{"formula": "SiO₂(101) (α-cristobalite, single SiOH: 4.9 nm⁻²)", "case": "O atom (in Cl3H2HfO3Zr; bonded to H and Zr; accepting an H bond from O) of the adsorbed product of the step Zr-O-H* + HfCl4 → Zr-O-HfCl3* + HCl (earlier: ZrCl4 binds at O-H and loses Cl as HCl, then H2O replaces the grafted group's Cl with OH, releasing HCl (three times)), surface coverage 0.61 nm⁻²", "xc": "r2SCAN ΔSCF on r2SCAN+rVV10 geometries", "remark": "its lab check passed, but had no case like this; the product may have lower forms", "binding energy E_b of the oxygen 1s level with respect to the vacuum level of the surface without adsorbates (calibrated to one measured line) [eV]": 538.09, "E_B(O 1s) − E_B(substrate O 1s) [eV]": 0.12, "initial-state term of ΔE_B(O 1s) relative to the substrate line [eV]": 0.30, "ΔBE_final(O 1s) vs. substrate peak [eV]": -0.18}